Calculations on 66.7SiO2-20K2O-13.3P2O5 glass (mol%) with r2SCAN+rVV10 (remark: a learned potential made the glass) yield a harmonic lattice specific heat CV at 100 K of 0.328 kJ/(kg K), a harmonic lattice specific heat CV at 150 K of 0.460 kJ/(kg K), a harmonic lattice specific heat CV at 200 K of 0.567 kJ/(kg K), a harmonic lattice specific heat CV at 250 K of 0.655 kJ/(kg K), a harmonic lattice specific heat CV at room temperature of 0.728 kJ/(kg K) and a harmonic lattice specific heat CV at 400 K of 0.839 kJ/(kg K).
Calculations on 35.1La2O3-64.9HfO2 glass (mol%) with r2SCAN+rVV10 (remark: a learned potential made the glass) yield a harmonic lattice specific heat CV at 100 K of 0.142 kJ/(kg K), a harmonic lattice specific heat CV at 150 K of 0.202 kJ/(kg K), a harmonic lattice specific heat CV at 200 K of 0.245 kJ/(kg K), a harmonic lattice specific heat CV at 250 K of 0.276 kJ/(kg K), a harmonic lattice specific heat CV at room temperature of 0.297 kJ/(kg K) and a harmonic lattice specific heat CV at 400 K of 0.323 kJ/(kg K).
With r2SCAN+rVV10, we obtain for amorphous In68Al20Si6Sn6 oxide (remark: a learned potential made the glass) a harmonic lattice specific heat CV at 100 K of 0.172 kJ/(kg K), a harmonic lattice specific heat CV at 150 K of 0.255 kJ/(kg K), a harmonic lattice specific heat CV at 200 K of 0.321 kJ/(kg K), a harmonic lattice specific heat CV at 250 K of 0.371 kJ/(kg K), a harmonic lattice specific heat CV at room temperature of 0.408 kJ/(kg K) and a harmonic lattice specific heat CV at 400 K of 0.455 kJ/(kg K).
Calculations on amorphous Co80B10Si10 with r²SCAN (remark: a learned potential made the glass; some cells are partly ordered) yield a harmonic lattice specific heat CV at 100 K of 0.231 kJ/(kg K), a harmonic lattice specific heat CV at 150 K of 0.324 kJ/(kg K), a harmonic lattice specific heat CV at 200 K of 0.377 kJ/(kg K), a harmonic lattice specific heat CV at 250 K of 0.410 kJ/(kg K), a harmonic lattice specific heat CV at room temperature of 0.430 kJ/(kg K) and a harmonic lattice specific heat CV at 400 K of 0.453 kJ/(kg K).
Calculations on non-crystalline Zr68P19Si8Pt5 with r²SCAN (remark: a learned potential made the glass) yield a harmonic lattice specific heat CV at 500 K of 0.303 kJ/(kg K) and a harmonic lattice specific heat CV at 600 K of 0.306 kJ/(kg K).
With r2SCAN+rVV10, we obtain for 64.5TiO2-29Bi2O3-6.5GeO2 glass (mol%) (remark: a learned potential made the glass) a harmonic lattice specific heat CV at 500 K of 0.416 kJ/(kg K) and a harmonic lattice specific heat CV at 600 K of 0.429 kJ/(kg K).
With r2SCAN+rVV10, we obtain for Hf0.62Si0.38O0.979N0.68 glass (remark: a learned potential made the glass) a harmonic lattice specific heat CV at 100 K of 0.122 kJ/(kg K), a harmonic lattice specific heat CV at 150 K of 0.184 kJ/(kg K), a harmonic lattice specific heat CV at 200 K of 0.235 kJ/(kg K), a harmonic lattice specific heat CV at 250 K of 0.277 kJ/(kg K), a harmonic lattice specific heat CV at room temperature of 0.310 kJ/(kg K) and a harmonic lattice specific heat CV at 400 K of 0.355 kJ/(kg K).
Calculations on non-crystalline Fe64Co18B10P8 with r²SCAN (remark: a learned potential made the glass) yield a harmonic lattice specific heat CV at 100 K of 0.239 kJ/(kg K), a harmonic lattice specific heat CV at 150 K of 0.336 kJ/(kg K), a harmonic lattice specific heat CV at 200 K of 0.390 kJ/(kg K), a harmonic lattice specific heat CV at 250 K of 0.423 kJ/(kg K), a harmonic lattice specific heat CV at room temperature of 0.443 kJ/(kg K) and a harmonic lattice specific heat CV at 400 K of 0.466 kJ/(kg K).
With r2SCAN+rVV10, we obtain for 49.5ZrO2-25.8HfO2-17.2TiO2-7.5Lu2O3 glass (mol%) (remark: a learned potential made the glass) a harmonic lattice specific heat CV at 500 K of 0.443 kJ/(kg K) and a harmonic lattice specific heat CV at 600 K of 0.458 kJ/(kg K).
Calculations on 62.1HfO2-19.3Y2O3-18.6Al2O3 glass (mol%) with r2SCAN+rVV10 (remark: a learned potential made the glass) yield a harmonic lattice specific heat CV at 500 K of 0.429 kJ/(kg K) and a harmonic lattice specific heat CV at 600 K of 0.445 kJ/(kg K).
Calculations on Si46S40Te14 glass with r2SCAN+rVV10 (remark: a learned potential made the glass) yield a harmonic lattice specific heat CV at 100 K of 0.254 kJ/(kg K), a harmonic lattice specific heat CV at 150 K of 0.342 kJ/(kg K), a harmonic lattice specific heat CV at 200 K of 0.406 kJ/(kg K), a harmonic lattice specific heat CV at 250 K of 0.450 kJ/(kg K), a harmonic lattice specific heat CV at room temperature of 0.480 kJ/(kg K) and a harmonic lattice specific heat CV at 400 K of 0.515 kJ/(kg K).
Calculations on amorphous Si61K30Na9 oxide with r2SCAN+rVV10 (remark: a learned potential made the glass) yield a harmonic lattice specific heat CV at 500 K of 0.927 kJ/(kg K) and a harmonic lattice specific heat CV at 600 K of 0.976 kJ/(kg K).